Computed values

RbBaTiNbO6 (P4mm) by r2SCAN+rVV10 → E_f -3.11 eV atom⁻¹